Q: What does r2SCAN give for a two-dimensional crystal of CeOS (remark: doubtful: the smearing may have much effect on the result)?
A: The electron affinity is 6.25 eV.

Q: What does SCAN give for a two-dimensional crystal of ordered CdS₀.₅Se₀.₅ (remark: doubtful)?
A: The electron affinity is 4.61 eV.

Task: estimate the LDA result for a two-dimensional crystal of zirconium tin sulfide (ZrSnS₄) (cell parameters taken from ZrSnSe₄).
Answer: electron affinity 6.53 eV

Task: estimate the SCAN result for a two-dimensional crystal of GeSb₂Se₂Te₂ (remark: doubtful).
Answer: electron affinity 5.12 eV